DFT results

According to r2SCAN, pentabismuth heptaoxide nitrate (P21/c, monoclinic) has an elastic modulus c46 of -2.0 GPa.

According to r²SCAN + spin-orbit coupling, Sr3P2F (C2/c, monoclinic) has an energy separation of the spin-split valence bands of 0.00 meV, a coefficient α of the SOC-induced valence-band spin splitting of 0.00 eV Å, a conduction-band spin splitting of 0.00 meV and a CB spin-splitting coefficient α of 0.00 eV Å.

At the r2SCAN level, TaNbFe4 (F-43m, cubic) shows an optical reflectivity R at 450 nm of 57 %, an optical reflectivity R at 550 nm of 59 %, an optical reflectivity R at 633 nm of 61 % and an optical reflectivity R at 650 nm of 61 %.

According to r²SCAN+rVV10, BaTeS3 (Pnma) has a mean Ba Bader volume of 27.7 Å3, a mean Te Bader volume of 22.2 Å3 and a mean S Bader volume of 30.4 Å3.

At the r2SCAN level, TaBe3 (R-3m) shows a total DOS at the Fermi energy calculated with SOC of 0.26 per eV per atom and a cohesive energy per atom with spin-orbit coupling (SOC) of 4.99 eV atom⁻¹.

According to r2SCAN, Sr2Pd4SnGe3 (P-4m2, tetragonal) has an interband imaginary permittivity ε″ at 0.5 eV of 48, an interband imaginary permittivity ε″ at 0.75 eV of 54, an interband imaginary permittivity ε″ at 1 eV of 41, an interband imaginary permittivity ε″ at 1.25 eV of 28, an interband imaginary permittivity ε″ at 1.5 eV of 19 and an interband imaginary permittivity ε″ at 2 eV of 9.9.

At the HSE06 level, LuTiO3 (Cc) shows a calculated min. direct gap of 1.66 eV.

At the r2SCAN level, Ti2Ni-type Hf2Rh shows a volume per atom of 19.4 Å³/atom.

According to r2SCAN, SrZn4 (I4/mmm, tetragonal) (remark: metallic, and in good metals electrons carry most of the heat) has a ratio of bulk to shear moduli (K/G) of 2.33, a longitudinal speed of sound of 3.88 km s⁻¹, a transverse sound velocity of 2.03 km s⁻¹, a mean acoustic wave velocity of 2.27 km s⁻¹, a Debye temperature T_D of 249 K and a glass limit of κ_lat of 0.60 W/m·K.

At the r2SCAN level, CrSb2F (I4/mmm, tetragonal) shows a density of electronic states at ε_F of 0.22 per eV per atom.

According to r2SCAN, Zr2NbIr (P4/mmm, tetragonal) has a volume-normalised absorption cross-section of a small spherical particle in water over 400–700 nm of 13 μm²/μm³ and a volume-normalised absorption cross-section of a small spherical particle in water over 700–1350 nm of 3.9 μm²/μm³.

According to r²SCAN+rVV10, C14H12N2O8 (P-1, triclinic) has an elastic modulus c11 of 26.8 GPa, an elastic modulus c12 of 28.6 GPa, an elastic modulus c13 of 18.1 GPa, an elastic modulus c22 of 82.4 GPa, an elastic modulus c23 of 37.3 GPa and an elastic modulus c33 of 51.9 GPa.